| Crystal | Symmetry | Case | Theory | E_surf [J/m^2] |
|---|---|---|---|---|
| HfPtS2Se2 | Imm2 | (110) surface, 15.8 Å film | DFT (PBE) | 0.44 |
| WMoC | P21/c | (001) surface, 9.1 Å film | PET-MAD-S 1.6 (machine-learned potential) | 3.29 |